melt-quenched amorphous InGaZnO4 (quench rate 270 K/ps), Zn atom (bonded to 5 O; 3.38 Å from the defect) at an O vacancy holding one H (charge -1; as H on metal; the missing O was bonded to 1 In, 1 Ga and 2 Zn; nearest metals Ga at 1.7 Å, Zn at 1.9 Å, In at 2.1 Å, Zn at 2.2 Å and Zn at 3.4 Å); r²SCAN (remark: such values missed their lab check; a learned potential made the glass; metals trap two of the electrons, and in HSE06 such forms are almost never as stable as charge +1; the sign means little, as η is near 1); ⁶⁷Zn NQCC (C_Q): -16.3 MHz; quadrupolar asymmetry parameter η_Q: 0.90
amorphous In-Zn oxide (In:Zn = 2:1), Zn atom (neighbours O at 1.94, 1.94, 1.97 and 1.99 Å; nearest metal Zn at 2.94 Å; 3.94 Å from the defect) at an O vacancy (charge +2; the missing O was bonded to 4 In; nearest metals In at 2.4 Å, In at 2.4 Å, In at 2.7 Å, In at 2.9 Å and Zn at 3.6 Å); LAK on r²SCAN geometries (remark: such values missed their lab check; a learned potential made the glass); ⁶⁷Zn NQCC (C_Q): 22.0 MHz; quadrupolar asymmetry parameter η_Q: 0.57
a-InZnO (In:Zn = 1:2), Zn atom (bonded to 4 O; 3.41 Å from the defect) at an O vacancy (charge +2; the missing O was bonded to 2 In and 2 Zn; nearest metals In at 2.2 Å, Zn at 2.2 Å, In at 2.3 Å, Zn at 2.8 Å and Zn at 3.4 Å); r²SCAN (remark: such values missed their lab check; a learned potential made the glass); ⁶⁷Zn NQCC (C_Q): 11.9 MHz; quadrupolar asymmetry parameter η_Q: 0.55
a-In–Ga–Zn–O with cation ratio In:Ga:Zn = 2:1:2, Zn atom (bonded to 4 O; 2.50 Å from the defect) at interstitial H (charge +1; as a hydroxyl; nearest metals Zn at 2.5 Å, Zn at 2.5 Å, Ga at 2.5 Å, In at 2.7 Å and In at 3.2 Å); r²SCAN (remark: such values missed their lab check; a learned potential made the glass); ⁶⁷Zn NQCC (C_Q): 19.0 MHz; quadrupolar asymmetry parameter η_Q: 0.30
a-GaZnO (Ga:Zn = 1:5), Zn atom (bonded to 4 O; 2.65 Å from the defect) at an O vacancy (charge +2; the missing O was bonded to 5 Zn; nearest metals Zn at 2.3 Å, Zn at 2.3 Å, Zn at 2.4 Å, Zn at 2.6 Å and Zn at 2.7 Å); HSE06 on r²SCAN geometries (remark: such values missed their lab check; a learned potential made the glass; includes a lasting rearrangement of the glass); ⁶⁷Zn NQCC (C_Q): 26.5 MHz
a-InZnO (In:Zn = 1:1), Zn atom (bonded to 4 O; 3.92 Å from the defect) at an O vacancy holding one H (charge +1; as H on metal; the missing O was bonded to 3 In; nearest metals In at 1.9 Å, In at 2.3 Å, In at 2.6 Å, Zn at 3.3 Å and Zn at 3.3 Å); LAK on r²SCAN geometries (remark: such values missed their lab check; a learned potential made the glass; includes a lasting rearrangement of the glass); ⁶⁷Zn NQCC (C_Q): 35.8 MHz
amorphous In-Ga-Zn oxide (In:Ga:Zn = 1:3:2), Zn atom (bonded to 4 O and 1 H; to 5 O without the defect; 1.96 Å from the defect) at interstitial H (charge -1; as H on metal; nearest metals In at 1.9 Å, Ga at 1.9 Å, Zn at 2.0 Å, Ga at 3.1 Å and Ga at 3.3 Å); HSE06 on r²SCAN geometries (remark: such values missed their lab check; a learned potential made the glass; usually not the lowest form at this charge); ⁶⁷Zn NQCC (C_Q): 18.8 MHz
a-In–Ga–Zn–O with cation ratio In:Ga:Zn = 1:1:4, Zn atom (neighbours O at 1.94 and 1.95 Å; H at 1.75 Å; nearest metal Zn at 2.67 Å; 1.56 Å from the defect) at an O vacancy holding one H (charge -1; as H on metal; the missing O was bonded to 1 In and 2 Zn; nearest metals Zn at 1.6 Å, Zn at 1.8 Å, In at 1.8 Å, In at 2.8 Å and Zn at 2.8 Å); r²SCAN (remark: such values missed their lab check; a learned potential made the glass; metals trap two of the electrons, and in HSE06 such forms are almost never as stable as charge +1); ⁶⁷Zn NQCC (C_Q): 24.3 MHz; quadrupolar asymmetry parameter η_Q: 0.43
a-InZnO (In:Zn = 1:5), Zn atom (bonded to 5 O at 1.97 to 2.26 Å), melt-quench model no. 5, without defects; r²SCAN with semicore states (remark: such values missed their lab check; a learned potential made the glass); ⁶⁷Zn NQCC (C_Q): -18.7 MHz
a-GaZnO (Ga:Zn = 1:2), Zn atom (bonded to 4 O at 1.89 to 2.09 Å), melt-quench model no. 5, without defects; LAK on r²SCAN geometries (remark: such values missed their lab check; a learned potential made the glass); ⁶⁷Zn NQCC (C_Q): 25.2 MHz
a-In–Ga–Zn–O with cation ratio In:Ga:Zn = 2:1:1, Zn atom (bonded to 5 O; 2.85 Å from the defect) at interstitial H (charge -1; as H on metal; nearest metals In at 1.8 Å, In at 2.7 Å, Zn at 2.8 Å, Zn at 2.9 Å and Zn at 3.5 Å); r²SCAN (remark: such values missed their lab check; a learned potential made the glass; usually not the lowest form at this charge); ⁶⁷Zn NQCC (C_Q): -23.1 MHz; quadrupolar asymmetry parameter η_Q: 0.75
a-In–Ga–Zn–O with cation ratio In:Ga:Zn = 3:2:1, Zn atom (neighbours O at 1.95, 1.98, 2.16 and 2.28 Å; H at 1.77 Å; nearest metal In at 3.10 Å; 1.77 Å from the defect) at interstitial H (charge -1; as H on metal; nearest metals Zn at 1.8 Å, In at 1.8 Å, In at 2.7 Å, Zn at 3.3 Å and Zn at 3.3 Å); LAK on r²SCAN geometries (remark: such values missed their lab check; a learned potential made the glass; usually not the lowest form at this charge); ⁶⁷Zn NQCC (C_Q): -25.8 MHz; quadrupolar asymmetry parameter η_Q: 0.54